Calculated properties

Compound; Space group; System; Theory; Remark; Result
YPd; Cmcm; [010] axis strained uniaxially by -2.4%; MACE-MPA-0 (machine-learned potential); -; volume 23 Å³ per atom
MgZn3S4; P-43m; -; DFT (PBEsol); -; volume 20 Å³ per atom
Mn2B; I4/mcm; +2% biaxial strain in the (100) plane, other dimensions held; DFT (r2SCAN); -; lowest Γ-point phonon frequency excluding acoustic modes (imaginary reported as negative) 203.3 cm^-1
MgNi2Si2; I4/mmm; -; DFT (PBEsol); -; incompressibility 132 GPa
HfZr2C3; P3m1; under biaxial strain of -1.6% in the (0001) plane; DFT (PBEsol); -; "E(ε) − E(0) 5.725 meV/atom; mean in-plane normal stress in the tension-positive convention -3.704 GPa"
TiNiSi4; R-3m; -; MS0; -; volume 15 Å³ per atom
ScAuAg; I4mm; -; DFT (r2SCAN); -; computed VBM–CBM gap 0.0 eV
HgSb2Se2Cl2; C2/m; +1.6% biaxial strain in the (001) plane; PET-OMAD-S+D3(BJ) (machine-learned potential); -; "E(ε) − E(0) 2.159 meV/atom; mean in-plane normal stress in the tension-positive convention 0.793 GPa"
MgNiO2; P4/mmm; -; PET-OMat-S (machine-learned potential); -; incompressibility 164 GPa
ordered Hg0.4Cd0.6; C2/m; -; DFT (r2SCAN); "doubtful: it relaxed to a cell whose proportions differ from the given one's by over 8%; without LO-TO splitting"; top zone-centre optical mode 146 cm^-1
Ta4Ge3P; C2; -; DFT (PBEsol); -; formation energy -0.3 eV atom⁻¹
Cu4Sn; I4/m; -0.8% biaxial strain in the (001) plane; DFT (PBEsol); -; "DOS within ~0.2 eV of EF 0.259 states/eV per atom; E(ε) − E(0) 0.602 meV/atom; mean in-plane normal stress in the tension-positive convention -1.079 GPa"
RbK2ScCl6; R-3; -; PET-OMat-S (machine-learned potential); -; "elastic modulus C44 5.92 GPa; maximum phonon frequency at Γ (simulation cell) 264.2 cm^-1; ΔE_mix vs. R-3 K3ScCl6 and R-3 Rb3ScCl6 5.026 meV/atom; ν_VRH 0.336; polycrystalline longitudinal elastic wave velocity vl 3.225 km s⁻¹; transverse acoustic velocity vT in polycrystalline form 1.603 km s⁻¹"
ZnSiAs2; R3m; -; PET-MAD-S 1.6 (machine-learned potential); -; lowest Γ-point phonon frequency excluding acoustic modes (imaginary reported as negative) 65.16 cm^-1
Nb3Mo5; C2; -; PET-OMAD-S (machine-learned potential); -; lowest Γ-point phonon frequency excluding acoustic modes (imaginary reported as negative) 166.6 cm^-1
Sn3TeSe5; R3; under biaxial strain of +0.75% in the (0001) plane; r2SCAN+rVV10; -; volume 28 Å³ per atom
NiCu2In4; R-3m; under biaxial strain of +2% in the (0001) plane; AM05; doubtful; E(ε) − E(0) 4.041 meV/atom
Mg3V2O8; Cmce; under biaxial strain of -1% in the (001) plane; DFT (PBEsol); -; "E(ε) − E(0) 1.564 meV/atom; mean in-plane normal stress in the tension-positive convention -2.303 GPa"
Pt2MgGa; P4/mmm; lattice parameters set to Pt2AgGa values; AM05; -; DOS within ~0.2 eV of EF 0.254 states/eV per atom
Ru3AgNi2; P3m1; -; hybrid DFT (HSE06); -; "DOS within ~0.2 eV of EF 0.407 states/eV per atom; spin polarization around the Fermi energy 5.86 %; highest spin moment of any atom 1.144 μ_B"
K3Sc3TeSe5; Cm; -; hybrid DFT (HSE06); -; computed VBM–CBM gap 2.2 eV
MgAl2Se4; I-42m; under biaxial strain of +1.5% in the (001) plane; PET-OMAD-S (machine-learned potential); -; "E(ε) − E(0) 2.645 meV/atom; mean in-plane normal stress in the tension-positive convention 1.126 GPa"
Pd4PtAg4; I4/mmm; uniaxial strain ∥ [001]: +2%, transverse dimensions constant; DFT (r2SCAN); -; lowest Γ-point phonon frequency excluding acoustic modes (imaginary reported as negative) 94.19 cm^-1
VTiSiC3; P3m1; -; DFT (PBEsol); -; lowest Γ-point phonon frequency excluding acoustic modes (imaginary reported as negative) 97.04 cm^-1